rutile germanium oxide [P4₂/mnm], Al_Ge-Ga_Ge pair, charge-state-specific ground-state geometry; DD-r²SCAN (remark: the pair may not be bound; not checked against measurements); relaxation volume (charge -2, Fermi level at the valence band top): 3.9 Å³; relaxation volume (charge -2, Fermi level at the conduction band bottom): -12.8 Å³; slope of the formation energy with tensile biaxial strain in the (001) plane (charge -2, Fermi level at the valence band top): -93 meV/%; slope of the formation energy with tensile strain under uniaxial stress along [100] (charge -2, Fermi level at the valence band top): -24 meV/%
polar-oriented GaN with Si₃N₄ overlayers, N atom (bonded to 4 Si at 1.77 to 1.96 Å; 3.4 Å from the defect's centre; 3.6 Å into the amorphous Si3N4 from the interface at the Ga face (0001) of GaN) at an N vacancy (charge +3; 5.3 Å into the amorphous Si3N4 from the interface at the N face (000-1) of GaN) in a stack; HSE06 ΔSCF (remark: atoms' shifts narrowly missed their lab check; one small model of the interface; includes a wider rearrangement of the stack); core-level N 1s binding-energy shift (relative to the same atom without the defect): 2.43 eV
clean (1̄11) facet of m-HfO₂, band of the antisymmetric Si-Cl stretch of Cl bonded to Si (one mode per cell) at the reacting site after the step SiCl4 → SiCl3* + Cl*, cell area 1.3 nm²; rev-vdW-DF2 (remark: such values missed their lab check in r2SCAN+rVV10; the product may have lower forms); harmonic wavenumber: 599 cm-1
hydroxyl-covered (0001) face of alpha-Al₂O₃ bearing 15.3 bridged OH groups per square nanometre, C atom (in a molecule with no bond to the surface; bonded to 3 H and C; one of 12 alike) of intact adsorbed Hf(OtBu)4, surface coverage 0.73 nm⁻²; PBEsol ΔSCF on r²SCAN+rVV10 geometries (remark: not checked against measurements); core-level C 1s binding-energy shift (relative to C bonded to 3 H and C in gaseous Hf(OtBu)4): -0.85 eV
(001)-oriented ferroelectric KNbO₃ film (P4mm) sandwiched between short-circuited TiN(001) electrodes, 16 cation planes thick, ending in NbO2 below and KO above, rock-salt TiN strained to fit the film, started as one domain, polarized toward the top interface, polarity named as it started, at the interface that the polarization points away from; r²SCAN+rVV10 (remark: not checked against measurements; the electrode is strained by up to 6.0%; the film split into two opposed domains, so its polarization and field are only means); areal density of contacts from the film's O to the electrode's Ti: 12.7 per nm²; shortest length of contacts from the film's O to the electrode's Ti: 2.10 Å; mean length of contacts from the film's O to the electrode's Ti: 2.12 Å; areal density of contacts from the film's Nb to the electrode's N: 6.3 per nm²; shortest length of contacts from the film's Nb to the electrode's N: 2.25 Å; mean length of contacts from the film's Nb to the electrode's N: 2.25 Å
Si(100)-(2×1), with one H on each dimer atom, etch step (*Si)2(*SiH)SnH + HCl(g) → (*Si)(*SiH)SnHCl + *SiH (HCl breaking the Sn-Si back bond; Sn in place of the reacting Si atom), 1.18 nm² cell; r²SCAN+rVV10; length of the new Sn-Cl bond in the product: 2.37 Å; length of the new Si-H bond in the product: 1.48 Å
Si₂Cl₆* → SiCl₂SiCl₃* + Cl* step on IrSi(011) with Si termination, axes b < a < c, and 10.2 P per nm² preadsorbed, surface cell area 1.57 nm²; harmonic transition-state theory on RPBE//rev-vdW-DF2 (remark: the saddle has no imaginary mode on a rigid slab; DFT didn't follow the whole path); log10 of the reaction probability per collision from the gas (300 °C): -19.1
(111)-oriented β-PbF₂ surface, reaction Pb(OCH3)2* → Pb vacancy + Pb(OCH3)2(g) at a top Pb atom (originally bonded to 7 F), 1.35 nm² surface cell; RPBE//r²SCAN+rVV10 (remark: not checked against measurements; may include a rearrangement of the surface; the vacancy's form may be peculiar to r2SCAN+rVV10); desorption energy of the etch product: 1.33 eV
Au/Ta(110), single adatom at a close-packed step; r²SCAN+rVV10 (remark: this method missed its lab check on barriers; the slab's magnetism may be an artefact); hopping barrier along the step's foot: 0.462 eV
one Cr atom on free-standing pristine monolayer 1H-WSe2, at 6% biaxial tension; HSE06+rVV10 on r²SCAN+rVV10 geometries (remark: the same calculation in r2SCAN+rVV10 missed its lab check; the top is a crossing of two electronic states); energy relative to the free atom (at the transition state for passing through): -0.31 eV
Hf₂Si₂O₅N₂ glass, reaction Si-O + H2 → Si-H + H-O of one molecule with one Si-O bond, lowest identified by screening such bonds; r²SCAN on r²SCAN+rVV10 geometries (remark: barely checked against measurements; a learned potential made the glass; probably about 0.2 eV too low, to judge by coupled cluster on molecules; the search is unsure in glasses with a metal; the attacked bond doesn't fully break; a higher saddle may lie on the way); transition-state energy (relative to the free gas and the empty glass): 1.43 eV
amorphous In-Ga-Zn oxide (In:Ga:Zn = 1:4:1), O atom (neighbours Ga at 1.88 Å (which has 4 O), Zn at 2.03 Å (4 O), Zn at 2.03 Å (4 O), In at 2.14 Å (6 O)), defect-free, quenched sample 1, 1 eV broadening, energy scale calibrated to ZnO's measured peak; r²SCAN with half a core hole (remark: not checked against measurements; a learned potential made the glass); peak cross-section of the O K-edge absorption (1st of 3 peaks): 1.07 Mb; peak cross-section of the O K-edge absorption (2nd of 3 peaks): 1.00 Mb; peak cross-section of the O K-edge absorption (3rd of 3 peaks): 0.53 Mb
InGaZnO₄:Re (R3m, 11.1% substitution on the In site, [Re] = 1.4×10²¹ cm⁻³), layered Ga/Zn ordering, periodically repeated neutral impurities, r2SCAN lattice of the pure host crystal, spin-orbit coupling not included; DFT (r2SCAN) (remark: not checked against measurements; one dopant per cell can't show mixed charge states); number of free electrons per dopant: 1
zinc-blende SiGe, Fe_Si center, an ordered alloy, charge 0, spin 2, about C3v symmetry, nucleus: Si with 4 Ge at 2.40 to 2.42 Å, 3.88 Å from the atom with the most spin, mean of 3 alike; PBEsol on HSE06 geometries (remark: not a gapped ground state in this method; the isotropic part lacks core polarization); isotropic ²⁹Si hyperfine coupling a: -3.67 MHz; axial ²⁹Si hyperfine coupling b (A∥ = a + 2b): -0.38 MHz
interphase-boundary diffusion of Cl along coincidence-matched Cu(111)/N-terminated WC-prototype TaN(0001), 4:3 surface unit cells, twist angle 30°, in-plane strain in TaN of -0.6% and -0.6%; RPBE (remark: the same calculation in r2SCAN missed its lab check; an idealized interface); energy of the substitutional Cl above the most stable state of Cl there: 0.10 eV; energy of the pair of substitutional Cl and a vacancy on Cu sites above the most stable state of Cl there: 0.00 eV
amorphous Ga-Zn-O with Ga:Zn = 1:5, Ga atom (bonded to 4 O; 3.38 Å from the defect) at an O vacancy holding two H (charge 0; as two H on metals; the missing O was bonded to 2 Ga and 1 Zn; nearest metals Ga at 1.8 Å, Zn at 2.0 Å, Ga at 2.8 Å, Zn at 3.2 Å and Zn at 3.3 Å); LAK on r²SCAN geometries (remark: such values missed their lab check; a learned potential made the glass; includes a lasting rearrangement of the glass); quadrupole coupling C_Q of ⁷¹Ga: 9.2 MHz
interstitial Ti impurity in hydrogenated silicon carbonitride dielectric (amorphous SiCN:H, [H] = 21 at.%), ensemble mean over amorphous models, lowest-energy site in each; r²SCAN+rVV10 on r²SCAN geometries (remark: not checked against measurements; the glass is a bond-switching model; the guest binds to a flaw of the glass in some cells); transition level above valence band (+2/0): 0.79 eV
the reaction CH3CNCH3* → CH3NCCH2* + H* on Al-terminated Ni2Al3(10-11); rev-vdW-DF2; C-H distance in the transition state (breaking bond): 1.70 Å; magnitude of the transition state's imaginary frequency (rigid slab): 894 cm-1; net Bader charge on the adsorbate in the transition state: -2.48 e; zero-point correction to the forward barrier: -0.17 eV
amorphous In-Zn-O with In:Zn = 1:3, O atom (bonded to 2 In and 2 Zn; 3.64 Å from the defect) at interstitial H (charge -1; as a hydroxyl; nearest metals In at 2.4 Å, In at 2.5 Å, Zn at 2.6 Å, Zn at 2.8 Å and In at 3.0 Å); DFT (r2SCAN) (remark: not checked against measurements; a learned potential made the glass; it may ionize in a larger cell; metals trap two of the electrons, and in HSE06 such forms are almost never as stable as charge +1; without the cell's charged background, about 0.2 eV higher per unit of positive charge; with the core hole its sign may differ); initial-state O 1s binding-energy shift (relative to its element's mean in the defect-free film): -0.13 eV; initial-state O 1s binding-energy shift (relative to the same atom without the defect): 0.03 eV
rutile TiO2 with 1 Zn for Ti and 1 interstitial Zn in 16 formula units, lowest arrangement found, stress-free, space group Cm, the ideal rutile cell's axes a ≤ b; r²SCAN+rVV10 (remark: not checked against measurements; the rutile cell can't hold a distortion that may lower it; undoped rutile TiO2 comes out much too soft; includes local shifts around the defects); mean polar displacement of Ti along a: 0.040 Å; mean polar displacement of Ti along b: 0.011 Å; mean polar displacement of Ti along c: 0.000 Å; ionic polarization from formal charges: 4.0 μC/cm²
Si-doped layered hexagonal AlN with charge-compensating cation vacancies (Si on 6.25%, vacancies on 2.08% of cation sites), layers held flat, in-plane lattice fixed to that of wurtzite (0001) at +1% biaxial strain, one Al₄₄Si₃N₄₈ special quasirandom structure; DFT-LDA (remark: not checked against measurements); energy relative to the wurtzite film: 305.6 meV per formula unit
decomposition of Si₂H₆* to SiH₃SiH₂* + H* over silicon-terminated TaSi₂(101̄2) with preadsorbed iodine (6.5 atoms/nm²), surface cell area 1.53 nm²; r²SCAN+rVV10//rev-vdW-DF2 (remark: not checked against measurements; the surface itself rearranges; an adsorbed state may be short-lived; the search may have missed a lower arrangement of the layer); reaction energy (each species adsorbed separately): 0.94 eV
reaction Hf(N(CH3)2)3N* + H* → Hf(N(CH3)2)2N* + HN(CH3)2* on Hf/N-terminated HfN(100); r²SCAN+rVV10//rev-vdW-DF2 (remark: the same calculation in rev-vdW-DF2 missed its lab check; a much lower path may exist); activation barrier from the separately adsorbed reactants: 2.45 eV
amorphous In-Zn-O with In:Zn = 2:1, In atom (with a share of the trapped electrons; neighbours O at 2.13, 2.18 and 2.23 Å; H at 2.41 Å; nearest metal Zn at 2.83 Å; 1.41 Å from the defect) at an O vacancy with one H 2.8 Å away (charge -1; as H on metal; the missing O was bonded to 3 In; the metals nearest to the vacant site are In at 1.4 Å, Zn at 2.0 Å, Zn at 2.4 Å, In at 2.5 Å and Zn at 3.2 Å); DFT (r2SCAN) (remark: a learned potential made the glass; the structure isn't a minimum in HSE06; it may ionize in a larger cell; metals trap two of the electrons, and in HSE06 such forms are almost never as stable as charge +1); gain of s electrons in the atom's sphere (relative to the same atom without the defect): 0.20
extra cobalt atom in a bond-switched, ordinary-density glassy SiO₂ model, q = +1, mean over supercells; r²SCAN+rVV10 on r²SCAN geometries (remark: not checked against measurements; the glass is a bond-switching model); barrier to migrate 10 Å from its lowest site: 0.83 eV
GaN(101̄0) surface with one NH₂ bonded to each topmost Ga atom and one H to each topmost N atom, reaction NH2* + HCOOH → O2CH* + NH3 (surface group's replacement), 0.99 nm² supercell; HSE06-D3(BJ)//r²SCAN+rVV10 (remark: not checked against measurements); adsorption energy before reaction (negative if bound): -0.48 eV; reaction energy (from the separated reactants to the separated products): -0.57 eV; reaction energy (from the separated reactants to the separated products, at the best site found): -0.71 eV; reaction energy (from the separated reactants to the adsorbed products, before desorption): -1.00 eV; desorption energy of the gaseous product: 0.43 eV
gas-phase dissociative ionization e⁻ + MgCp(NHtBu) → Mg(NHtBu)⁺ (rearranged) + Cp + 2 e⁻; PBE0-D3(BJ)//ωB97X-D3(BJ) (remark: not checked against measurements); thermochemical threshold energy at 0 K: 10.14 eV
the gas-phase dissociative electron attachment e⁻ + AsMe2(OSiMe3) → AsMe(OSiMe3) + CH3⁻; PBE0-D3(BJ)//ωB97X-D3(BJ) (remark: not checked against measurements); thermochemical threshold energy at 0 K: 2.74 eV
α-quartz SiO2 [P3221], Mg on Si's site next to Mg on Si's site, charge -1, spin 1/2, about C1 symmetry, nucleus: Si with 4 O at 1.60 to 1.61 Å, 6.6 Å from the atom with the most spin; r²SCAN on HSE06 geometries (remark: the isotropic part lacks core polarization); isotropic ²⁹Si hyperfine coupling a: -0.88 MHz; axial ²⁹Si hyperfine coupling b (A∥ = a + 2b): -0.11 MHz
GaAs(110), with one OH on each top Ga and one H on each top As, gain peak (mostly the O-H stretch of OH bonded to Ga; the higher in wavenumber of 2 such) in the infrared difference spectrum (after less before, reacting groups only, field normal to the surface, 20 cm-1 line width) of the step O-H* + MoO2Cl2 → O-MoO2Cl* + HCl, 1.4 nm² cell; r²SCAN+rVV10 (remark: not checked against measurements; the product may have lower forms); infrared intensity gained (per cell, as that of one line of the same height): 12 km/mol
ditungsten nitride [I4₁/amd], suspended (101)-oriented film, 0.75 nm in thickness,, 12-atomic-layer slab, W-terminated on both sides, each cut 0.94 Å above the next N/W layer, transport along [11̄1̄] at 300 K; RPBE on rescaled r²SCAN geometries (remark: not checked against measurements; functionals differ widely on its moments); ballistic conductance per width: 4.46 G₀/nm; ballistic conductance per cross-sectional area: 0.455 ×10¹⁵ S/m²; ratio to the bulk's ballistic conductance per area: 0.557; ratio to the bulk's conductivity (at the same constant relaxation time): 0.330; share of the ballistic conductance in the majority spin channel: 55 %
gas-phase protolysis Ti(CH₃CH(CH₃)O)4 + HCOOH → Ti(CH₃CH(CH₃)O)3(HCOO) + CH₃CH(CH₃)OH; ωB97M-V//ωB97X-D3(BJ); Eckart tunneling factor at the highest transition state (100 °C): 1; Eckart tunneling factor at the highest transition state (200 °C): 1; Eckart tunneling factor at the highest transition state (300 °C): 1; Eckart tunneling factor at the highest transition state (400 °C): 1